Computed values

1. interstitial Ga near the interface of amorphous Al2O3 on amorphous InGaZn4O7, 0.2 Å into the amorphous Al2O3 from interface 1, bonded to 4 O at charge +3, bonded to 3 O + 2 Zn at charge +1, Fermi level at the VBM of amorphous InGaZn4O7, against α-Ga: HISS (remark: one site in one model; a hybrid's energy for a metal is a doubtful reference; not checked against measurements) formation energy (charge +2) -4.55 eV, formation energy (charge +1) -2.12 eV
2. the reaction Mo(NH3)(PF3)5* → Mo(NH2)(PF3)5* + H* on Mo/N-terminated β-Mo2N(001): optB88-vdW//rev-vdW-DF2 (remark: the same calculation in rev-vdW-DF2 missed its lab check) activation barrier from the adsorbed reactant 0.66 eV
3. oxygen vacancy (V_O) close to the interface between amorphous La2O3 and amorphous SiO2, 4.0 Å into the amorphous La2O3 from interface 2, at a site bonded to 4 La, Fermi level at the VBM of amorphous La2O3, against O2 molecules: HSE06 (remark: one site in one model; not checked against measurements) formation energy (charge 0) 6.47 eV, formation energy (charge -1) 10.80 eV
4. Ta(N(CH3)2) adsorbed on Al-terminated Al3Ta(110) precovered with 17.2 Al per nm², 1.4 nm² cell: r²SCAN+rVV10//rev-vdW-DF2 (remark: the same calculation in rev-vdW-DF2 missed its lab check on clean surfaces; the surface itself rearranges; an adsorbed state may be short-lived) formation energy (against Ta(s), CH4(g), NH3(g) and H2(g)) 2.42 eV, change in adsorption energy from the clean surface (positive if weaker) -0.23 eV